First-principles data

When the (11-20) surface of BaSrTe2 (R3m) (11.7 Å film) is calculated with DFT-r2SCAN, the VBM depth below vacuum is 4.27 eV.
We ran DFT (LDA) on a (100) film of TaAsO₅ (with a thickness of about 10 Å, orientation given in the ordered crystal's own axes) and found that its VBM depth below vacuum is 7.96 eV.
We ran DFT-PBEsol on the (010) surface of K2TlBr3 (Immm) (16.3 Å film) and found that its VBM depth below vacuum is 5.42 eV.
We ran WC on a (100) film of Ba₂OHI (with a thickness of about 12 Å, orientation given in the ordered crystal's own axes) and found that its VBM depth below vacuum is 4.22 eV.
When a sheet of SiSTe (P2₁/c) (layer number N = 1) is calculated with HSE06+D3, the VBM depth below vacuum is 6.25 eV.
We ran PBEsol+D3 on the (010) surface plane of ZnSe (zinc selenide) (Pmmn) (film 18.4 angstroms in thickness) and found that its VBM depth below vacuum is 5.58 eV. When ZnSe (phase not stated) is measured, the ionisation energy is 6.82 eV (photothreshold).
When the double perovskite WNiCa₂O₆(010) surface (film 8.3 angstroms in thickness) is calculated with vdW-DF-cx, the VBM depth below vacuum is 4.88 eV.
We ran HSE06@PBE on the CuPt-ordered In₂PAs(112̄0) surface (film 8.5 angstroms in thickness) and found that its VBM depth below vacuum is 5.39 eV.